Calculations on the aqueous reaction SiF3(C≡CH) + H2O → C2H2 + SiF3(OH) (in pure water, 1 M undissociated molecules, continuum solvation only) with ωB97M-V/C-PCM//B3LYP-D4 (remark: checked against only a few measurements) yield a Gibbs energy of reaction at 25 °C of -79.1 kJ/mol.